rev-vdW-DF2 predicts that the reaction Rh(acac)(cod)* → Rh(acac)* + cod* on Rh(111) precovered with 5.7 CO per nm² (1.57 nm² cell, acac: acetylacetonate, cod: 1,5-cyclooctadiene) (remark: this method missed its lab check on clean surfaces' barriers; only an estimate, as no saddle converged) has an energy barrier for the surface reaction from the adsorbed initial state of 2.46 eV and an apparent activation barrier, referenced to the gas-phase reactant of -0.40 eV.

optB88-vdW//rev-vdW-DF2 gives the surface reaction CH$_{3}$OH_ads → CH$_{3}$O_ads + H_ads on Ru(10$\bar{1}$5) with 8.9 × 10¹⁴ cm⁻² of preadsorbed CO (in-plane cell area 1.35 nm²) (remark: the same calculation in rev-vdW-DF2 missed its lab check on clean surfaces' barriers; the layer rearranges into a higher form than its reference, and a lower one may exist; the search may have missed a lower arrangement of the layer) an energy barrier for the surface reaction from the adsorbed initial state of 0.62 eV, a transition-state energy relative to the separately adsorbed products of 0.99 eV and a change in transition-state energy from the clean surface, with both energies relative to the gas of 0.25 eV.